rhombohedral LaCsTe2(11-20) surface (R-3m, no. 166), t_film = 7.0 Å | DFT (PBEsol) | surface formation energy 0.5 J m-2
Co2Si3 (P-3m1), (0001) surface, 4.6 Å film | DFT (PBEsol) (remark: doubtful: a missing or small moment may come from starting with too little spin, or none) | surface formation energy 1.7 J m-2
TaNbMo2 (P4/mmm), (110) surface, 9.0 Å film | PET-MAD-S 1.6 (machine-learned potential) | surface formation energy 2.8 J m-2
Hf2PdNi3Al2 (P3m1), (11-20) surface, 6.1 Å film | PET-OMat-S (machine-learned potential) | surface formation energy 1.9 J m-2
ScPd6Sn2 (P-62m), (10-10) surface, 19.4 Å film | DFT (PBEsol) | surface formation energy 1.3 J m-2
IrAu2Zn5 (I4/mmm), (100) surface, 6.0 Å film | HSE06 hybrid DFT (remark: doubtful: it includes the strain energy of another functional's geometry) | surface formation energy 1.2 J m-2
rhombohedral Ni2Se3(0001) surface (R-3c, no. 167), t_film = 5.2 Å | HSE06 hybrid DFT (remark: doubtful: it includes the strain energy of another functional's geometry) | surface formation energy 0.2 J m-2
L12 Rh3Sc(311) surface, t_film = 5.8 Å | DFT (PBEsol) | surface formation energy 2.5 J m-2
hexagonal Ni5Si(10-10) surface (P-62m, no. 189), t_film = 14.7 Å | HSE06 hybrid DFT (remark: doubtful: it includes the strain energy of another functional's geometry) | surface formation energy 2.3 J m-2
tetragonal Al5Sc4Mg(101) surface (P4/mmm, no. 123), t_film = 6.2 Å | DFT-LDA (remark: doubtful: it includes the strain energy of another functional's geometry) | surface formation energy 1.5 J m-2
orthorhombic Al5Cu2CoRh2(010) surface (Amm2, no. 38), t_film = 8.3 Å | r2SCAN meta-GGA (remark: doubtful) | surface formation energy 1.6 J m-2
tetragonal SnNbTa(110) surface (I4mm, no. 107), t_film = 12.4 Å | r2SCAN+SOC | surface formation energy 1.7 J m-2